Calculated properties

crystal, symmetry, case, theory, remark, density of states within about 0.4 eV of the Fermi level [states/eV per atom]
Mg7In2Ga2, #12, "lead incorporated on the indium sublattice, 1 out of 6", r2SCAN meta-GGA, -, 0.340
Ba2Ag4SbAs3, #21, "germanium incorporated on the arsenic sublattice (5-fold site), 1 out of 9", DFT (PBEsol), -, 0.336
VAgAl2, #123, "neutral aluminum antisite on the silver site, supercell size: 32 atoms", OFR2, -, 0.546
HfTi4C5, I4/mmm, "neutral Ti vacancy (site 2 of 2), 50-atom cell", r2SCAN meta-GGA, doubtful: the cell's symmetry or starting geometry may have kept it from a lower structure, 0.211
Hf2Al2Si2C5, #160, -, DFT (PBEsol), -, 0.165
La6ZnIn5, #65, -, SOGGA, -, 0.803
ZrTiTa2Si8, Amm2, "neutral Ti-on-Si antisite (next to 4 Si, 2 Ta and 2 Ti), 36-atom cell", HSE03, -, 0.354
ZrRhAl2, #123, "tin incorporated on the aluminum sublattice, 1 out of 16", DFT-LDA, -, 0.569